When a neutral Ge-on-Si antisite (Ge_Si) in GeSiO4 (Cmmm, No. 65) (24 atoms per supercell) is calculated with PBE0, the calculated largest E_g near the Fermi energy is 5.631 eV and the calculated energy gap between occupied and unoccupied states is 5.631 eV.

We ran PBEsol on InGaAlAs3 (Imm2) and found that its atomic volume is 25 Å^3/atom.